Q: What does B3LYP-D4/C-PCM with no outer waters give for aqueous-phase [Ge(C2H4NO2)(OH)3(H2O)] (distorted octahedral, singlet, ligand bound by 1 amine N and 1 carboxyl O; ligand, in any protonation state: glycinate)?
A: The Ge–O coordination distance for the bound carboxyl group is 1.954 angstrom, the r(Ge–N_amine) is 2.058 angstrom, the minimum germanium–oxygen bond length to an OH ligand is 1.824 angstrom, the Ge–OH bond length (max) is 1.835 angstrom and the distance between germanium and the coordinated water oxygen is 2.280 angstrom.